Simulation summary

| formula | symmetry | case | theory | remark | result |
|---|---|---|---|---|---|
| otherwise bare Si(001)-(2×1) | - | reaction SiH2CH3* → SiH(CH3)* + H* (decomposition of an adsorbed fragment; the group's H moves to a surface Si atom that is bonded to its site, and its Si atom bonds to a surface Si atom that is bonded to its site) at neighbouring atoms of two dimers in one row (Si-SiH2CH3 and Si-H), 2.36 nm² cell | r2SCAN+rVV10 | this method missed its lab check on barriers; a bare dimer is flat rather than buckled in some state | activation barrier 0.54 eV; reverse barrier 0.72 eV |
| gaseous SnCpMe3 | - | name: (cyclopentadienyl)trimethyltin | binary-encounter-Bethe (BEB) theory on Hartree-Fock orbitals with an ωB97M-V threshold | not checked against measurements | total electron-impact ionization cross section at 8 eV 0.0144 Å²; total electron-impact ionization cross section at 10 eV 0.676 Å²; total electron-impact ionization cross section at 12 eV 1.82 Å²; total electron-impact ionization cross section at 15 eV 3.97 Å²; total electron-impact ionization cross section at 20 eV 9.32 Å²; total electron-impact ionization cross section at 30 eV 16.9 Å² |
| O-loss channel forming CrF2⁻ in DEA to gaseous CrOF2 | - | - | PBE0-D3(BJ)//ωB97X-D3(BJ) | not checked against measurements | thermochemical threshold energy at 0 K 2.97 eV |
| Sb in place of one Cu atom in the top plane of the Cu(110) surface | - | - | rev-vdW-DF2 | - | height of Sb above the clean surface's top atoms 0.52 Å; displacement of Sb from the lattice site 0.52 Å; distance from Sb to the nearest Cu 2.64 Å; Bader charge of Sb 0.04 e; largest displacement of a host atom 0.06 Å |
| the reaction Mo(N(CH3)2)3(NH2)* → Mo(HN(CH3)2)(N(CH3)2)2(NH)* on Mo/N-terminated β-Mo2N(001) | - | - | rev-vdW-DF2 | this method puts whole depositions too far uphill | reaction energy (each species adsorbed separately) 0.02 eV |
| dihafnium silicide | #140 | vacancy on the silicon sublattice (V_{Si}) | DFT-r2SCAN | not checked against measurements; a lower path may exist | migration volume (in the basal plane) 19.9 Å³; Vineyard attempt frequency (in the basal plane) 39 THz; magnitude of the saddle's imaginary frequency (in the basal plane) 1.6 THz |
| the reaction RuCl2(CO)2* → RuCl2(CO)* + CO* on Ru(0001) precovered with 5.9 Cl per nm² | - | 1.02 nm² cell | r2SCAN+rVV10//rev-vdW-DF2 | the same calculation in rev-vdW-DF2 missed its lab check on clean surfaces' barriers; an adsorbed state may be short-lived; the barrier may be too high, as the path starts above the reactants' lowest state; the saddle has no imaginary mode on a rigid slab; the barrier may be too low, as DFT didn't follow the whole path; an earlier saddle may be higher | reverse activation barrier from the separately adsorbed products 1.52 eV |
| first transition state for Sn-O bond cleavage by F⁻ in the SnO2 cluster model Sn(OH)3-OSn(OH)3 in water | - | 2 further explicit waters, etchant at 1 mol/L, a path on which the metal first binds the new group; at this point: Sn-F forms and H transfer | ωB97M-V/SMD//B3LYP-D4 | - | Sn-O Wiberg bond order (bond to the leaving group) 0.39; intrinsic atomic orbital charge on the central Sn 1.96 e; intrinsic atomic orbital charge on the leaving O -0.86 e; Sn-F Wiberg bond order (forming bond) 0.04 |
| wurtzite Al0.75Sc0.25N doped with 8.33% Ga on the cation sites | - | (0001) film at 0% biaxial strain, one quasi-random Al32Sc12Ga4N48 cell, single domain | DFT (LDA) | not checked against measurements | piezoelectric constant e33 2.34 C/m²; piezoelectric constant e31 -0.75 C/m²; piezoelectric constant e15 -0.30 C/m²; piezoelectric constant e31,f of a clamped film -2.07 C/m² |
| amorphous In-Ga-Zn oxide (In:Ga:Zn = 2:1:3) | - | Zn atom (bonded to 4 O; 2.40 Å from the defect) at interstitial H (charge -1; as H on metal; nearest metals Ga at 1.7 Å, Zn at 2.0 Å, Zn at 2.4 Å, Zn at 2.8 Å and Zn at 3.2 Å) | DFT-r2SCAN | such values missed their lab check; a learned potential made the glass; usually not the lowest form at this charge | quadrupole coupling C_Q of ⁶⁷Zn -14.4 MHz; field-gradient asymmetry η 0.58 |
| OH-terminated amorphous HfO2 (6.7 OH nm⁻²) | - | F atom (bonded to Cl, and to Hf of the surface) of intact adsorbed ClF3, coverage 0.84 per nm² | r2SCAN on r2SCAN+rVV10 geometries | one small patch, and a learned potential made the glass; at best metastable, as a reacted form is lower; less sure, as electrons probably drifted into a level that the hole pulls down | Bader charge of F (with the core hole, counting its charge) 0.02 e; adsorbate's gain of Bader electrons with the core hole (which overstates the charge transfer) 0.26 |
| bond-breaking step RhCl(CO)2* → Rh(CO)2* + Cl* on oxygen-precovered rhodium (111), 9.9 O nm⁻² | - | 1.01 nm² cell | optB88-vdW//rev-vdW-DF2 | this method puts whole depositions too far uphill; the layer rearranges into a higher form than its reference, and a lower one may exist; the search may have missed a lower arrangement of the layer | reaction energy (each species adsorbed separately) 0.51 eV |
| CO on clean anatase TiO2(101) | - | coverage 0.86 per nm², intact | r2SCAN+rVV10 | - | adsorption energy (negative if bound) -0.51 eV |
| zinc-blende gallium monophosphide | #216 | substitutional chlorine on the phosphorus site (Cl_{P}), charge +2, no free-carrier scattering, 1e20 defects/cm³ | HSE06 (partly with r2SCAN force constants) + T-matrix and Boltzmann transport | the same calculation in r2SCAN missed its lab check on dopants that give free carriers | mean phonon-defect scattering rate from the mass change alone (0.5 THz) 3.6e-05 ns⁻¹; mean phonon-defect scattering rate from the mass change alone (1 THz) 0.00063 ns⁻¹; mean phonon-defect scattering rate from the mass change alone (1.5 THz) 0.0037 ns⁻¹; mean phonon-defect scattering rate from the mass change alone (2 THz) 0.015 ns⁻¹; mean phonon-defect scattering rate from the mass change alone (3 THz) 0.16 ns⁻¹ |
| yttrium monosilicide | #63 | exchange of a host Y atom with a neighboring Y vacancy, 3.54 Å jump with fractional vector 0, 0.28, -0.5 | RPBE + a wind-force scattering model | the same calculation in r2SCAN missed its lab check; its sign is often wrong in transition metals | electron-wind coefficient K, the wind's effective charge times the resistivity (negative if pushed along the electron flow) (current along the jump) -109 μΩ cm |
| bond-breaking step BCl3* → BCl2* + Cl* on boron-precovered molybdenum (321), 23.4 B nm⁻² | - | 1.11 nm² cell | harmonic transition-state theory on r2SCAN+rVV10//rev-vdW-DF2 | the same calculation in rev-vdW-DF2 missed its lab check on clean surfaces' barriers; the surface itself rearranges; the layer rearranges into a lower form than its reference; the layer has a lower arrangement that the search missed; the saddle has no imaginary mode on a rigid slab; counts from the reactant's rearranged layer | log10 of the backward rate constant in s⁻¹ (300 °C, per site at unit coverages) 9.7 |